Simulation summary

Q: What does r2SCAN+rVV10 give for Sr2ZnAsP (space group Cmc21)?
A: The mean on site force constant (Sr) is 86 N/m, the mean on site force constant (Zn) is 69 N/m, the mean on site force constant (As) is 96 N/m and the mean on site force constant (P) is 107 N/m.

Q: What does r2SCAN give for CaV2O6 (space group C2/m)?
A: The mean on site force constant (Ca) is 121 N/m, the mean on site force constant (V) is 687 N/m and the mean on site force constant (O) is 258 N/m.

Task: estimate the r2SCAN+U result for Ca2CoZrO6 (space group P21/c).
Answer: mean on site force constant (Ca) 114 N/m, mean on site force constant (Co) 487 N/m, mean on site force constant (Zr) 345 N/m and mean on site force constant (O) 187 N/m

Q: What does r2SCAN+rVV10 give for K3BAs2 (space group C2/c)?
A: The mean on site force constant (K) is 27 N/m, the mean on site force constant (B) is 252 N/m and the mean on site force constant (As) is 144 N/m.

Task: estimate the r2SCAN result for YPtGa (space group Pnma).
Answer: mean on site force constant (Y) 103 N/m, mean on site force constant (Pt) 109 N/m and mean on site force constant (Ga) 113 N/m

Q: What does r2SCAN+rVV10 give for BaGe2As2 (space group P42mc)?
A: The mean on site force constant (Ba) is 49 N/m, the mean on site force constant (Ge) is 168 N/m and the mean on site force constant (As) is 122 N/m.

Task: estimate the r2SCAN+U result for CuNiFe4O8 (space group C2/m).
Answer: mean on site force constant (Cu) 209 N/m, mean on site force constant (Ni) 210 N/m, mean on site force constant (Fe) 266 N/m and mean on site force constant (O) 200 N/m

Q: What does r2SCAN give for Nb2InC MAX phase?
A: The mean on site force constant (Nb) is 251 N/m, the mean on site force constant (In) is 107 N/m and the mean on site force constant (C) is 239 N/m.

Q: What does r2SCAN+rVV10 give for SrLaAsTe (space group R3m)?
A: The mean on site force constant (Sr) is 69 N/m, the mean on site force constant (La) is 103 N/m, the mean on site force constant (As) is 87 N/m and the mean on site force constant (Te) is 73 N/m.

Q: What does r2SCAN+U give for Sr2MnSn2O8 (space group C2/m)?
A: The mean on site force constant (Sr) is 126 N/m, the mean on site force constant (Mn) is 461 N/m, the mean on site force constant (Sn) is 416 N/m and the mean on site force constant (O) is 200 N/m.

Task: estimate the r2SCAN result for Cu2ScO4 (space group C2/c).
Answer: mean on site force constant (Cu) 333 N/m, mean on site force constant (Sc) 170 N/m and mean on site force constant (O) 214 N/m

Task: estimate the r2SCAN result for Rb2Pt(IO3)6 (space group R-3).
Answer: mean on site force constant (Rb) 41 N/m, mean on site force constant (Pt) 680 N/m, mean on site force constant (I) 563 N/m and mean on site force constant (O) 218 N/m

Task: estimate the r2SCAN result for SrPdF5 (space group C2/c).
Answer: mean on site force constant (Sr) 117 N/m, mean on site force constant (Pd) 522 N/m and mean on site force constant (F) 110 N/m

Q: What does r2SCAN+U give for CaMnSiO4 (space group Pnma)?
A: The mean on site force constant (Ca) is 143 N/m, the mean on site force constant (Mn) is 136 N/m, the mean on site force constant (Si) is 718 N/m and the mean on site force constant (O) is 262 N/m.

Task: estimate the r2SCAN result for BaAl4As2O12 (space group I4/m).
Answer: mean on site force constant (Ba) 94 N/m, mean on site force constant (Al) 341 N/m, mean on site force constant (As) 613 N/m and mean on site force constant (O) 291 N/m

Q: What does r2SCAN give for MoPt (space group Pmma)?
A: The mean on site force constant (Mo) is 215 N/m and the mean on site force constant (Pt) is 228 N/m.